Calculations on a random solid solution of Sb$_{3.571}$Bi$_{0.429}$GeTe$_7$ (space group No. 164) with r²SCAN+rVV10 yield a mixing enthalpy of 0.4 meV/atom, an Ω (regular solution model) of 0.014 eV per shared site, a mass density of 6.46 g/cc and an excess volume relative to Vegard's law of 0.2 %.
With r2SCAN meta-GGA, we obtain for the (10-11) surface of Mn3Ni (space group P63/mmc) (ending in MnNi over MnNi and, on the other side, ending in 2 Mn over 2 Mn) a surface energy averaged over both terminations of 1.95 J m⁻² and a mean direction-averaged surface stress (tensile positive) of 0.1 N/m.
Calculations on the monoclinic Mg$_3$Se$_2$S (13$\bar{3}$) surface (space group No. 9) (terminated by Mg$_3$Se$_2$S over Mg$_3$Se$_2$S, from the bulk band edges) with HSE06 hybrid DFT yield a VBM depth below vacuum of 6.85 eV.
With r2SCAN meta-GGA, we obtain for the orthorhombic CoSi$_2$ (100) surface (space group No. 64) (terminated by half a layer of Si over Co) an out-of-plane displacement of outer silicon atoms (positive away from the slab centre) of -0.19 angstrom.